Simulation summary

GGA-PBEsol predicts that CsCl-type LiPd ((001) biaxial strain, ε = -1%) has an electronic DOS in a window of about ±0.2 eV centered on the Fermi energy of 0.347 states/eV per atom, a Fermi-surface average of v_F of 7.467 10⁵ m/s, a total energy per atom referenced to zero strain of 0.633 meV/atom and an average in-plane normal stress (+ tensile, − compressive) of -0.659 GPa.

GGA-PBEsol gives WTaO4 [Cmmm, #65] an electronic DOS in a window of about ±0.2 eV centered on the Fermi energy of 0.508 states/eV per atom.

LDA gives Ga2BeP2S [P-6m2, #187] an electronic DOS in a window of about ±0.2 eV centered on the Fermi energy of 0.203 states/eV per atom.

GGA-PBEsol predicts that NbVCN [P-6m2, #187] has an electronic DOS in a window of about ±0.2 eV centered on the Fermi energy of 0.527 states/eV per atom and a Fermi-surface average of v_F of 4.577 10⁵ m/s.